Relaxed structures from a DFT study of Ge on Cd's site in CdTe (F-43m)

They can include metastable forms and reference structures, such as a clean host or a free molecule. Learned potentials proposed many of the starting structures, and made any amorphous part.

A periodic cell (Cd127GeTe128, charge +2), relaxed in DD-r2SCAN (13.3% exact exchange):
256
Lattice="-13.0835 13.0835 13.0835 13.0835 -13.0835 13.0835 13.0835 13.0835 -13.0835" pbc="T T T"
Cd 12.993 9.791 -9.791
Cd 9.791 12.994 -9.792
Te 8.174 8.175 -8.175
Te 14.718 8.217 -8.217
Te 8.216 14.719 -8.217
Te 11.453 11.453 -8.144
Cd 13.085 6.559 -6.56
Cd 6.559 13.086 -6.56
Cd 6.535 6.536 -6.536
Cd 9.792 9.793 -6.513
Te 8.169 4.902 -4.902
Te 14.721 4.923 -4.923
Te 4.902 8.17 -4.902
Te 11.452 8.174 -4.904
Te 8.174 11.453 -4.904
Te 4.922 14.722 -4.923
Cd 6.552 3.264 -3.265
Cd 13.086 3.284 -3.284
Cd 19.596 3.291 -3.291
Cd 9.81 6.537 -3.269
Cd 16.351 6.547 -3.273
Cd 3.264 6.552 -3.265
Cd 6.536 9.811 -3.269
Cd 13.078 9.807 -3.253
Cd 3.283 13.087 -3.284
Cd 9.806 13.079 -3.253
Cd 6.546 16.352 -3.273
Cd 3.29 19.596 -3.291
Te 8.197 1.64 -1.641
Te 14.711 1.641 -1.641
Te 21.227 1.631 -1.631
Te 4.866 4.867 -1.635
Te 11.452 4.909 -1.64
Te 17.987 4.909 -1.631
Te 1.64 8.197 -1.641
Te 8.16 8.161 -1.638
Te 14.723 8.174 -1.631
Te 11.442 11.443 -1.628
Te 4.909 11.453 -1.64
Te 1.64 14.711 -1.641
Te 8.174 14.723 -1.631
Te 4.909 17.987 -1.631
Te 1.63 21.227 -1.631
Te 1.522 1.522 -1.522
Ge 0 0 0
Cd 6.603 0 0
Cd 13.083 0 0
Cd 19.563 0 0
Cd 9.831 3.277 0.004
Cd 16.335 3.277 -0.005
Cd 6.524 6.524 -0.003
Cd 13.083 6.542 0
Cd 0 6.604 0
Cd 3.277 9.831 0.004
Cd 9.799 9.8 -0.004
Cd -0.001 13.084 0
Cd 6.541 13.084 0
Cd 3.276 16.336 -0.005
Cd -0.001 19.563 0
Cd 3.292 3.293 0.089
Te 1.522 -1.522 1.522
Te -1.523 1.522 1.522
Te 8.197 -1.64 1.64
Te 14.711 -1.641 1.64
Te 21.227 -1.631 1.63
Te 4.939 1.631 1.63
Te 11.455 1.641 1.64
Te 17.969 1.64 1.64
Te 1.63 4.94 1.63
Te 8.179 4.91 1.63
Te 14.714 4.909 1.639
Te -1.641 8.197 1.64
Te 4.909 8.18 1.63
Te 11.443 8.174 1.63
Te 8.174 11.444 1.63
Te 1.64 11.456 1.64
Te -1.641 14.711 1.64
Te 4.909 14.714 1.639
Te 1.64 17.97 1.64
Te -1.631 21.227 1.63
Cd 6.552 -3.264 3.264
Cd 13.086 -3.284 3.283
Cd 19.596 -3.291 3.29
Cd 9.831 0.005 3.276
Cd 16.335 -0.005 3.276
Cd 3.292 0.09 3.292
Cd 0.089 3.293 3.292
Cd 6.571 3.291 3.29
Cd 13.08 3.284 3.283
Cd 19.614 3.264 3.264
Cd 9.815 6.547 3.272
Cd 16.356 6.537 3.268
Cd -3.265 6.552 3.264
Cd 3.29 6.571 3.29
Cd 0.004 9.831 3.277
Cd 6.546 9.815 3.272
Cd 13.088 9.807 3.252
Cd -3.284 13.087 3.283
Cd 3.283 13.08 3.283
Cd 9.806 13.088 3.252
Cd -0.005 16.336 3.277
Cd 6.537 16.356 3.268
Cd -3.291 19.596 3.29
Cd 3.264 19.615 3.264
Te 8.169 -4.902 4.901
Te 14.721 -4.923 4.922
Te 4.866 -1.635 4.866
Te 11.452 -1.64 4.909
Te 17.987 -1.631 4.909
Te 1.63 1.631 4.939
Te 8.179 1.63 4.909
Te 14.714 1.64 4.909
Te -1.635 4.867 4.866
Te 4.908 4.909 4.908
Te 11.445 4.923 4.922
Te 17.997 4.902 4.901
Te -4.902 8.17 4.902
Te 1.63 8.18 4.909
Te 8.181 8.182 4.913
Te 14.714 8.174 4.903
Te 4.922 11.446 4.922
Te 11.443 11.443 4.886
Te -1.64 11.453 4.909
Te -4.923 14.722 4.922
Te 1.639 14.714 4.909
Te 8.174 14.714 4.903
Te -1.631 17.987 4.909
Te 4.902 17.997 4.902
Cd 6.535 -6.536 6.535
Cd 9.81 -3.268 6.536
Cd 16.351 -3.273 6.546
Cd 6.524 -0.002 6.524
Cd 13.083 0 6.541
Cd 9.815 3.273 6.546
Cd 16.356 3.268 6.536
Cd -6.536 6.536 6.535
Cd -0.003 6.524 6.524
Cd 6.547 6.548 6.547
Cd -3.269 9.811 6.536
Cd 3.272 9.815 6.546
Cd 9.819 9.82 6.531
Cd 0 13.084 6.541
Cd -3.273 16.352 6.546
Cd 3.268 16.356 6.537
Cd 13.085 -6.559 6.559
Cd 3.264 -3.264 6.552
Cd 0 0 6.603
Cd -3.265 3.264 6.552
Cd 3.29 3.291 6.571
Cd 13.081 6.559 6.559
Cd -6.56 13.086 6.559
Cd 6.559 13.081 6.559
Te 8.174 -8.175 8.174
Te 14.718 -8.217 8.216
Te 4.901 -4.902 8.169
Te 11.453 -4.904 8.174
Te 1.64 -1.64 8.197
Te 8.16 -1.638 8.16
Te 14.723 -1.631 8.174
Te -1.641 1.64 8.197
Te 4.909 1.631 8.179
Te 11.443 1.631 8.174
Te -4.902 4.902 8.169
Te 1.63 4.909 8.179
Te 8.181 4.914 8.181
Te 14.713 4.904 8.174
Te -8.175 8.175 8.174
Te -1.639 8.161 8.16
Te 4.913 8.182 8.181
Te 11.448 8.217 8.216
Te 1.63 11.444 8.174
Te 8.216 11.449 8.216
Te -4.904 11.453 8.174
Te -8.217 14.719 8.216
Te -1.631 14.723 8.174
Te 4.903 14.714 8.174
Cd 12.994 -9.791 9.791
Cd 9.792 -6.512 9.792
Cd 6.536 -3.268 9.81
Cd 13.078 -3.252 9.806
Cd 3.277 0.005 9.831
Cd 9.799 -0.003 9.799
Cd 0.004 3.277 9.831
Cd 6.546 3.273 9.815
Cd 13.088 3.252 9.806
Cd -3.269 6.537 9.81
Cd 3.272 6.547 9.815
Cd 9.819 6.531 9.819
Cd -6.513 9.793 9.792
Cd -0.004 9.8 9.799
Cd 6.531 9.819 9.819
Cd 13.173 9.791 9.79
Cd -9.791 12.994 9.791
Cd -3.253 13.079 9.806
Cd 3.252 13.088 9.806
Cd 9.791 13.173 9.791
Te 11.442 -1.628 11.442
Te 8.174 1.631 11.443
Te 4.923 4.923 11.445
Te 11.443 4.886 11.443
Te 1.63 8.174 11.443
Te 8.216 8.217 11.448
Te -1.628 11.443 11.442
Te 4.886 11.443 11.443
Te 11.453 -8.144 11.453
Te 8.174 -4.904 11.453
Te 4.909 -1.64 11.452
Te 1.641 1.641 11.455
Te -1.64 4.909 11.452
Te -4.904 8.174 11.453
Te -8.144 11.453 11.453
Te 11.561 11.561 11.561
Cd 9.791 -9.791 12.993
Cd -9.791 9.791 12.993
Cd 6.559 -6.559 13.085
Cd 3.283 -3.284 13.086
Cd 9.806 -3.252 13.078
Cd 0 0 13.083
Cd 6.541 0 13.083
Cd -3.284 3.283 13.086
Cd 3.283 3.284 13.08
Cd 9.806 3.252 13.088
Cd 0 6.542 13.083
Cd -6.56 6.559 13.085
Cd 6.559 6.559 13.081
Cd -3.253 9.806 13.078
Cd 3.252 9.806 13.088
Cd 9.791 9.791 13.173
Te 8.216 -8.217 14.718
Te 4.922 -4.923 14.721
Te 1.64 -1.641 14.711
Te 8.174 -1.631 14.723
Te -1.641 1.641 14.711
Te 4.909 1.64 14.714
Te -4.923 4.923 14.721
Te 1.639 4.909 14.714
Te 8.174 4.904 14.714
Te -8.217 8.217 14.718
Te -1.631 8.174 14.723
Te 4.903 8.174 14.714
Cd 3.277 -0.005 16.335
Cd -0.005 3.277 16.335
Cd 6.546 -3.273 16.351
Cd 6.537 3.268 16.356
Cd -3.273 6.547 16.351
Cd 3.268 6.537 16.356
Te 4.909 -1.631 17.987
Te 1.64 1.64 17.969
Te -1.631 4.909 17.987
Te 4.902 4.902 17.997
Cd 3.29 -3.291 19.596
Cd 0 0 19.563
Cd -3.291 3.291 19.596
Cd 3.264 3.264 19.614
Te 1.63 -1.63 21.227
Te -1.631 1.631 21.227

A periodic cell (Cd127GeTe128, charge +1, net moment 1 μB), relaxed in DD-r2SCAN (13.3% exact exchange):
256
Lattice="-13.0835 13.0835 13.0835 13.0835 -13.0835 13.0835 13.0835 13.0835 -13.0835" pbc="T T T"
Te 8.175 8.193 -8.161
Te 14.719 8.176 -8.178
Te 11.444 11.451 -8.192
Cd 9.853 9.798 -6.556
Cd 13.097 13.041 -6.556
Cd 9.77 16.369 -6.556
Te 14.719 4.905 -4.903
Te 4.921 8.193 -4.907
Te 11.444 8.162 -4.903
Te 8.211 11.482 -4.871
Te 11.413 14.684 -4.872
Cd 19.619 3.276 -3.269
Cd 3.276 6.548 -3.271
Cd 9.812 6.512 -3.27
Cd 16.347 6.548 -3.269
Cd 13.097 9.798 -3.312
Ge 9.812 13.083 -3.271
Cd 6.526 16.369 -3.313
Cd 3.276 19.619 -3.27
Cd 6.526 9.798 -3.228
Te 11.413 11.482 -1.669
Te 8.211 14.684 -1.67
Te 1.636 1.637 -1.637
Te 8.174 1.632 -1.633
Te 14.72 1.633 -1.633
Te 21.257 1.638 -1.638
Te 4.904 4.905 -1.637
Te 11.45 4.897 -1.633
Te 17.982 4.913 -1.633
Te 8.179 8.162 -1.638
Te 14.703 8.193 -1.634
Te 4.89 11.451 -1.638
Te 4.921 17.974 -1.634
Te 1.641 21.254 -1.634
Cd 6.536 0.001 0.006
Cd 13.088 -0.001 0.006
Cd 3.268 3.27 0.001
Cd 9.81 3.262 0.003
Cd 16.352 3.271 -0.001
Cd -0.002 6.54 0.001
Cd 6.532 6.528 0.01
Cd 13.08 6.535 -0.002
Cd 3.256 9.803 0.01
Cd 9.77 9.798 0.015
Cd 6.526 13.042 0.015
Cd 3.263 16.352 -0.002
Cd -0.001 19.623 -0.001
Te 1.636 -1.633 1.635
Te 8.174 -1.633 1.637
Te 14.725 -1.637 1.642
Te 4.899 1.637 1.643
Te 11.449 1.633 1.637
Te 17.988 1.633 1.635
Te 1.633 4.905 1.638
Te 8.179 4.905 1.637
Te 14.717 4.909 1.635
Te -1.635 8.17 1.643
Te 4.905 8.177 1.636
Te 11.448 8.193 1.62
Te 14.703 11.447 1.62
Te 1.634 11.451 1.637
Te -1.639 14.721 1.637
Te 4.921 14.72 1.62
Te 1.637 17.989 1.634
Te 8.175 17.974 1.62
Te 8.179 11.451 1.651
Te 11.444 14.716 1.651
Cd 22.895 0 3.241
Cd 6.542 -3.271 3.269
Cd 13.083 -3.27 3.273
Cd 3.264 0.001 3.278
Cd 9.812 0 3.271
Cd 16.36 -0.001 3.278
Cd -0.003 3.268 3.265
Cd 6.54 3.27 3.273
Cd 13.081 3.271 3.269
Cd 19.615 3.28 3.258
Cd -3.271 6.535 3.278
Cd 3.268 6.539 3.274
Cd 9.813 6.548 3.265
Cd 16.351 6.544 3.269
Cd -0.002 9.812 3.273
Cd 6.532 9.804 3.285
Cd 13.08 9.815 3.278
Cd -3.272 13.084 3.271
Cd 3.276 13.085 3.265
Cd 9.812 13.084 3.302
Cd 0 16.353 3.269
Cd 6.543 16.352 3.278
Cd -3.273 19.632 3.278
Cd 3.272 19.623 3.269
Cd 0.008 22.887 3.258
Te 14.72 -4.905 4.908
Te 4.907 -1.633 4.905
Te 11.445 -1.638 4.905
Te 18.005 -1.637 4.922
Te 1.619 1.636 4.922
Te 8.179 1.637 4.905
Te 14.717 1.633 4.906
Te 21.262 1.632 4.891
Te -1.635 4.891 4.922
Te 4.903 4.905 4.908
Te 11.449 4.913 4.9
Te 17.988 4.907 4.906
Te -4.905 8.178 4.906
Te 1.633 8.175 4.908
Te 8.179 8.176 4.908
Te 14.717 8.179 4.904
Te 11.45 11.446 4.916
Te -1.634 11.45 4.905
Te 4.904 11.451 4.908
Te 1.641 14.721 4.9
Te 8.174 14.721 4.916
Te -1.639 17.989 4.906
Te 4.907 17.989 4.904
Cd 6.542 -6.544 6.542
Cd 13.083 -6.54 6.543
Cd 3.284 -3.28 6.533
Cd 9.81 -3.277 6.537
Cd 16.347 -3.269 6.544
Cd 6.55 -0.003 6.539
Cd 13.074 0.002 6.539
Cd 19.61 0.042 6.528
Cd 3.277 3.268 6.544
Cd 9.813 3.276 6.537
Cd 16.34 3.28 6.533
Cd -0.003 6.548 6.545
Cd 6.54 6.54 6.543
Cd 13.081 6.544 6.542
Cd -3.274 9.822 6.539
Cd 3.268 9.812 6.543
Cd 0.005 13.085 6.537
Cd -3.27 16.346 6.539
Cd 3.272 16.353 6.542
Cd -6.54 19.618 6.545
Cd 0.008 19.612 6.533
Cd 9.809 9.81 6.551
Cd 6.538 13.082 6.551
Te 8.174 -8.176 8.18
Te 14.725 -8.171 8.176
Te 4.907 -4.907 8.18
Te 11.445 -4.908 8.175
Te 1.65 -1.633 8.18
Te 8.18 -1.638 8.175
Te 14.708 -1.638 8.175
Te 4.915 1.637 8.175
Te 11.444 1.638 8.175
Te 17.974 1.632 8.18
Te -4.904 4.921 8.18
Te 1.619 4.89 8.176
Te 8.178 4.908 8.175
Te 14.717 4.907 8.18
Te -8.179 8.178 8.18
Te -1.634 8.187 8.175
Te 4.899 8.17 8.176
Te 11.449 8.176 8.18
Te 8.174 11.446 8.181
Te -4.909 11.452 8.175
Te 1.636 11.45 8.176
Te -1.634 14.716 8.175
Te 4.904 14.721 8.18
Te -4.91 17.98 8.175
Cd 13.088 -9.807 9.812
Cd 9.812 -6.542 9.813
Cd 6.55 -3.274 9.811
Cd 13.074 -3.274 9.815
Cd 3.3 0 9.813
Cd 9.812 0 9.813
Cd 16.323 0 9.813
Cd 6.55 3.274 9.815
Cd 13.074 3.274 9.811
Cd 3.264 6.535 9.812
Cd 9.812 6.542 9.813
Cd -3.272 6.572 9.813
Cd -6.546 9.822 9.811
Cd 0.002 9.822 9.815
Cd 6.535 9.807 9.812
Cd 13.088 9.807 9.814
Cd -9.814 13.084 9.813
Cd -3.272 13.084 9.813
Cd 3.27 13.084 9.813
Cd 9.812 13.084 9.813
Cd -6.546 16.345 9.815
Cd 0.002 16.346 9.811
Cd 0.014 3.285 9.855
Te 11.449 -8.176 11.446
Te 14.717 -4.907 11.446
Te 1.65 1.632 11.446
Te -1.639 4.921 11.445
Te 4.906 4.907 11.446
Te 1.636 8.178 11.446
Te 8.174 8.176 11.446
Te 4.904 11.446 11.446
Te 11.449 11.446 11.445
Te 8.179 -4.908 11.451
Te 4.915 -1.638 11.451
Te 11.444 -1.638 11.451
Te 8.18 1.638 11.451
Te 14.708 1.638 11.451
Te 11.445 4.908 11.45
Te -4.909 8.187 11.451
Te -8.179 11.45 11.45
Te -1.634 11.452 11.451
Cd 9.81 -9.81 13.075
Cd 6.541 -6.54 13.083
Cd 3.277 -3.268 13.082
Cd 9.813 -3.276 13.089
Cd 0.013 0.042 13.098
Cd 6.55 0.002 13.087
Cd 13.074 -0.002 13.087
Cd -3.23 3.285 13.098
Cd 3.284 3.28 13.093
Cd 9.81 3.276 13.089
Cd -6.54 6.548 13.081
Cd 6.542 6.543 13.084
Cd 0.008 6.555 13.093
Cd -9.812 9.812 13.083
Cd -3.269 9.822 13.087
Cd 3.272 9.814 13.084
Cd 9.814 9.81 13.075
Cd 6.538 13.086 13.075
Te 11.449 -11.446 14.71
Te 8.179 -8.176 14.719
Te 4.903 -4.905 14.718
Te 8.179 -1.637 14.721
Te 4.907 1.633 14.72
Te 1.635 4.907 14.72
Te 8.175 4.913 14.726
Te -8.177 8.175 14.718
Te -1.639 8.178 14.72
Te 4.907 8.178 14.722
Te 11.445 8.176 14.718
Te 8.174 11.446 14.71
Cd 3.264 -0.001 16.348
Cd -3.273 6.535 16.348
Cd 6.543 9.815 16.348
Cd 6.541 -3.27 16.353
Cd 0.008 3.28 16.368
Cd 6.542 3.271 16.356
Cd 3.272 6.544 16.357
Te 4.899 -1.637 17.984
Te 1.636 1.633 17.991
Te 8.174 1.633 17.989
Te -1.639 4.907 17.991
Te 4.907 4.909 17.991
Te -4.909 8.17 17.983
Cd 6.532 -6.528 19.617
Cd 3.268 -3.27 19.625
Cd 0.002 0.002 19.635
Cd 6.536 -0.001 19.62
Cd -3.27 3.274 19.635
Cd 3.272 3.271 19.627
Te 1.636 -1.637 21.263
Te -1.634 1.638 21.265
Te 4.904 1.633 21.259
Cd 0.002 -0.002 26.158

A periodic cell (Cd127GeTe128), relaxed in DD-r2SCAN (13.3% exact exchange):
256
Lattice="-13.0835 13.0835 13.0835 13.0835 -13.0835 13.0835 13.0835 13.0835 -13.0835" pbc="T T T"
Cd 13.083 9.795 -9.794
Cd 9.794 13.084 -9.794
Te 8.178 8.179 -8.178
Te 14.723 8.164 -8.164
Te 11.448 11.449 -8.177
Te 8.163 14.724 -8.163
Cd 6.543 6.543 -6.543
Cd 13.082 6.533 -6.533
Cd 9.813 9.813 -6.541
Cd 6.533 13.083 -6.533
Te 8.18 4.908 -4.909
Te 14.719 4.9 -4.901
Te 4.908 8.18 -4.908
Te 11.448 8.177 -4.906
Te 8.177 11.449 -4.906
Te 4.9 14.72 -4.9
Cd 6.545 3.273 -3.273
Cd 13.082 3.267 -3.267
Cd 19.624 3.27 -3.271
Cd 3.273 6.545 -3.273
Cd 9.813 6.542 -3.271
Cd 16.354 6.541 -3.27
Cd 6.542 9.814 -3.27
Cd 13.083 9.812 -3.271
Cd 3.267 13.083 -3.267
Cd 9.812 13.084 -3.271
Cd 6.54 16.355 -3.269
Cd 3.27 19.625 -3.27
Te 1.671 1.672 -1.673
Te 8.176 1.636 -1.636
Te 14.72 1.633 -1.634
Te 21.26 1.634 -1.635
Te 4.919 4.919 -1.64
Te 11.447 4.906 -1.635
Te 17.989 4.906 -1.635
Te 1.635 8.176 -1.636
Te 8.182 8.182 -1.636
Te 14.718 8.177 -1.636
Te 4.906 11.448 -1.635
Te 11.449 11.45 -1.637
Te 1.633 14.72 -1.633
Te 8.177 14.719 -1.635
Te 4.905 17.99 -1.634
Te 1.634 21.261 -1.634
Ge -0.001 0 0
Cd 6.542 0 0
Cd 13.083 0 0
Cd 19.623 0 0
Cd 3.288 3.288 -0.001
Cd 9.812 3.271 0
Cd 16.354 3.271 0
Cd -0.001 6.543 0
Cd 6.55 6.549 0
Cd 13.083 6.541 0
Cd 3.271 9.812 0
Cd 9.816 9.816 0.001
Cd -0.001 13.083 0
Cd 6.541 13.083 0
Cd 3.271 16.355 0.001
Cd -0.001 19.624 0.001
Te 8.176 -1.636 1.636
Te 14.72 -1.634 1.635
Te 21.26 -1.635 1.635
Te 4.905 1.635 1.635
Te 11.446 1.634 1.634
Te 17.99 1.636 1.636
Te 1.634 4.906 1.635
Te 8.176 4.905 1.635
Te 14.719 4.906 1.635
Te -1.637 8.176 1.636
Te 4.905 8.176 1.635
Te 11.448 8.177 1.636
Te 1.633 11.446 1.634
Te 8.177 11.448 1.636
Te -1.635 14.72 1.634
Te 4.906 14.719 1.635
Te 1.635 17.99 1.636
Te -1.636 21.261 1.635
Te 1.671 -1.672 1.672
Te -1.674 1.672 1.672
Cd 6.544 -3.273 3.274
Cd 13.082 -3.267 3.268
Cd 19.625 -3.27 3.271
Cd 3.287 0 3.288
Cd 9.811 0 3.272
Cd 16.354 0 3.272
Cd -0.002 3.288 3.288
Cd 6.541 3.27 3.27
Cd 13.084 3.267 3.268
Cd 19.621 3.273 3.273
Cd -3.274 6.545 3.273
Cd 3.27 6.541 3.27
Cd 9.812 6.54 3.269
Cd 16.352 6.543 3.271
Cd -0.001 9.812 3.271
Cd 6.54 9.812 3.269
Cd 13.083 9.812 3.271
Cd -3.268 13.082 3.267
Cd 3.267 13.084 3.267
Cd 9.812 13.083 3.271
Cd 0 16.355 3.271
Cd 6.542 16.353 3.271
Cd -3.271 19.625 3.271
Cd 3.272 19.622 3.274
Te 8.18 -4.908 4.909
Te 14.719 -4.9 4.901
Te 4.918 -1.64 4.92
Te 11.447 -1.635 4.907
Te 17.989 -1.635 4.907
Te 1.634 1.635 4.906
Te 8.176 1.635 4.906
Te 14.719 1.635 4.907
Te -1.641 4.92 4.92
Te 4.904 4.905 4.905
Te 11.447 4.901 4.901
Te 17.986 4.909 4.909
Te -4.909 8.18 4.909
Te 1.634 8.177 4.906
Te 8.174 8.174 4.903
Te 14.718 8.177 4.907
Te -1.636 11.447 4.906
Te 4.9 11.447 4.9
Te 11.447 11.447 4.907
Te -4.901 14.72 4.901
Te 1.634 14.719 4.906
Te 8.177 14.718 4.906
Te -1.636 17.99 4.906
Te 4.908 17.987 4.909
Cd 6.542 -6.543 6.543
Cd 13.082 -6.533 6.534
Cd 3.272 -3.273 6.546
Cd 9.813 -3.27 6.543
Cd 16.354 -3.269 6.541
Cd -0.001 0 6.544
Cd 13.083 0 6.543
Cd -3.274 3.274 6.546
Cd 3.269 3.271 6.542
Cd 9.812 3.27 6.541
Cd 16.353 3.271 6.543
Cd -6.544 6.543 6.543
Cd 6.54 6.54 6.54
Cd 13.083 6.533 6.534
Cd -3.271 9.814 6.543
Cd 3.269 9.812 6.541
Cd 9.81 9.81 6.538
Cd -6.534 13.083 6.533
Cd -0.001 13.083 6.542
Cd 6.533 13.083 6.533
Cd -3.27 16.354 6.541
Cd 3.27 16.353 6.543
Cd 6.549 0.001 6.551
Cd 0 6.55 6.55
Te 8.178 -8.179 8.178
Te 14.723 -8.164 8.164
Te 4.908 -4.908 8.181
Te 11.448 -4.906 8.178
Te 1.635 -1.636 8.177
Te 8.182 -1.636 8.183
Te 14.718 -1.635 8.178
Te -1.637 1.636 8.177
Te 4.905 1.636 8.177
Te 11.448 1.636 8.178
Te -4.909 4.909 8.181
Te 1.634 4.906 8.177
Te 8.174 4.903 8.175
Te 14.718 4.907 8.178
Te -8.179 8.179 8.179
Te -1.637 8.183 8.183
Te 4.902 8.175 8.175
Te 11.443 8.164 8.164
Te -4.907 11.448 8.177
Te 1.635 11.448 8.177
Te 8.164 11.443 8.164
Te -8.165 14.723 8.164
Te -1.636 14.718 8.177
Te 4.906 14.718 8.177
Cd 13.083 -9.795 9.795
Cd 9.812 -6.542 9.813
Cd 6.542 -3.271 9.814
Cd 13.083 -3.271 9.813
Cd 3.27 0 9.812
Cd 9.816 0.001 9.817
Cd -0.001 3.272 9.813
Cd 6.54 3.27 9.813
Cd 13.083 3.272 9.813
Cd -3.272 6.543 9.814
Cd 3.269 6.541 9.813
Cd 9.81 6.538 9.811
Cd -6.542 9.813 9.813
Cd 0.001 9.816 9.817
Cd 6.538 9.81 9.81
Cd 13.083 9.795 9.795
Cd -9.796 13.084 9.795
Cd -3.272 13.083 9.812
Cd 3.271 13.083 9.812
Cd 9.794 13.083 9.795
Te 11.448 -8.178 11.448
Te 8.177 -4.907 11.448
Te 4.905 -1.635 11.448
Te 11.449 -1.637 11.45
Te 1.633 1.634 11.447
Te 8.176 1.636 11.449
Te -1.636 4.907 11.448
Te 4.9 4.901 11.448
Te 11.447 4.907 11.448
Te -4.907 8.178 11.449
Te 1.635 8.177 11.449
Te 8.164 8.164 11.444
Te -8.178 11.449 11.449
Te -1.637 11.449 11.45
Te 4.906 11.447 11.448
Te 11.411 11.411 11.412
Cd 9.794 -9.795 13.084
Cd 6.532 -6.534 13.083
Cd 3.266 -3.267 13.082
Cd 9.812 -3.272 13.084
Cd -0.001 0 13.084
Cd 6.541 0 13.084
Cd -3.268 3.268 13.083
Cd 3.266 3.268 13.085
Cd 9.812 3.272 13.084
Cd -6.534 6.534 13.084
Cd -0.001 6.542 13.084
Cd 6.533 6.534 13.085
Cd -9.796 9.795 13.084
Cd -3.272 9.813 13.084
Cd 3.271 9.812 13.084
Cd 9.794 9.795 13.084
Te 8.163 -8.164 14.724
Te 4.9 -4.901 14.72
Te 1.633 -1.634 14.72
Te 8.176 -1.636 14.718
Te -1.635 1.634 14.721
Te 4.905 1.635 14.719
Te -4.901 4.901 14.721
Te 1.634 4.907 14.72
Te 8.177 4.907 14.719
Te -8.165 8.164 14.724
Te -1.636 8.178 14.719
Te 4.906 8.178 14.719
Cd 6.54 -3.27 16.354
Cd 3.27 0 16.355
Cd -0.001 3.271 16.355
Cd 6.542 3.271 16.353
Cd -3.27 6.541 16.355
Cd 3.27 6.543 16.354
Te 4.905 -1.635 17.99
Te 1.635 1.636 17.99
Te -1.636 4.906 17.99
Te 4.908 4.909 17.987
Cd 3.27 -3.271 19.625
Cd -0.001 0 19.624
Cd -3.271 3.27 19.625
Cd 3.272 3.273 19.622
Te 1.634 -1.635 21.261
Te -1.636 1.634 21.261
